Calculated properties

CrTiO3 in P1 / r²SCAN+U and HSE06 (remark: signs depend on the cell's orientation) / piezoelectric stress coefficient (e31) 0.09 C/m² / piezoelectric stress coefficient (e32) -0.13 C/m² / piezoelectric stress coefficient (e33) 0.16 C/m² / piezoelectric stress coefficient (e34) -0.06 C/m² / piezoelectric stress coefficient (e35) -0.22 C/m² / piezoelectric stress coefficient (e36) -0.09 C/m²
Li8SiO6 in P63cm / r2SCAN (remark: signs depend on the cell's orientation) / piezoelectric stress coefficient (e15) -0.05 C/m² / piezoelectric stress coefficient (e31) -0.10 C/m² / piezoelectric stress coefficient (e33) -0.12 C/m²
TeO2 in Ima2 / r2SCAN (remark: signs depend on the cell's orientation) / piezoelectric stress coefficient (e15) -0.98 C/m² / piezoelectric stress coefficient (e24) -0.35 C/m² / piezoelectric stress coefficient (e31) 0.14 C/m² / piezoelectric stress coefficient (e32) 0.17 C/m² / piezoelectric stress coefficient (e33) 0.36 C/m²
Y2AgBiO6 in R3 / r2SCAN (remark: signs depend on the cell's orientation) / piezoelectric stress coefficient (e11) -0.06 C/m² / piezoelectric stress coefficient (e14) 0.11 C/m² / piezoelectric stress coefficient (e15) 0.07 C/m² / piezoelectric stress coefficient (e22) 0.00 C/m² / piezoelectric stress coefficient (e31) -0.83 C/m² / piezoelectric stress coefficient (e33) -1.46 C/m²
MgZrPt2Sb2 in I-42d / r2SCAN (remark: signs depend on the cell's orientation) / piezoelectric stress coefficient (e14) 0.19 C/m² / piezoelectric stress coefficient (e36) 0.29 C/m²
Sr4CoMn2O9 in P1 / r²SCAN+U and HSE06 (remark: signs depend on the cell's orientation) / piezoelectric stress coefficient (e21) -0.01 C/m² / piezoelectric stress coefficient (e22) 0.25 C/m² / piezoelectric stress coefficient (e23) -0.23 C/m² / piezoelectric stress coefficient (e24) -0.14 C/m² / piezoelectric stress coefficient (e25) -0.24 C/m² / piezoelectric stress coefficient (e26) 0.09 C/m²
Y2Ti2O7 in Cmc21 / r2SCAN (remark: signs depend on the cell's orientation) / piezoelectric stress coefficient (e15) -1.05 C/m² / piezoelectric stress coefficient (e24) 2.92 C/m² / piezoelectric stress coefficient (e31) -0.77 C/m² / piezoelectric stress coefficient (e32) -0.18 C/m² / piezoelectric stress coefficient (e33) -2.59 C/m²
Ca2MgAs2 in Cmc21 / r²SCAN+rVV10 and r²SCAN (remark: signs depend on the cell's orientation) / piezoelectric stress coefficient (e15) 0.04 C/m² / piezoelectric stress coefficient (e24) -0.21 C/m² / piezoelectric stress coefficient (e31) 0.17 C/m² / piezoelectric stress coefficient (e32) -0.40 C/m² / piezoelectric stress coefficient (e33) 0.52 C/m²
Hf3Pd4Bi2Sb2 in I-42m / r2SCAN (remark: signs depend on the cell's orientation) / piezoelectric stress coefficient (e14) 0.06 C/m² / piezoelectric stress coefficient (e36) 0.13 C/m²
Ag2HgGeS4 in Pc / r2SCAN (remark: signs depend on the cell's orientation) / piezoelectric stress coefficient (e31) 0.02 C/m² / piezoelectric stress coefficient (e32) -0.03 C/m² / piezoelectric stress coefficient (e33) 0.01 C/m² / piezoelectric stress coefficient (e35) 0.22 C/m²
AsTeSe2 in P1 / r²SCAN+rVV10 and r²SCAN (remark: signs depend on the cell's orientation) / piezoelectric stress coefficient (e11) -0.18 C/m² / piezoelectric stress coefficient (e12) -0.04 C/m² / piezoelectric stress coefficient (e13) -0.05 C/m² / piezoelectric stress coefficient (e14) -0.07 C/m² / piezoelectric stress coefficient (e15) -0.07 C/m² / piezoelectric stress coefficient (e16) 0.02 C/m²
Sn3GeO5 in P21 / r2SCAN (remark: signs depend on the cell's orientation) / piezoelectric stress coefficient (e14) -0.43 C/m² / piezoelectric stress coefficient (e16) 0.14 C/m² / piezoelectric stress coefficient (e21) 0.21 C/m² / piezoelectric stress coefficient (e22) -0.08 C/m² / piezoelectric stress coefficient (e23) 0.11 C/m² / piezoelectric stress coefficient (e25) 0.02 C/m²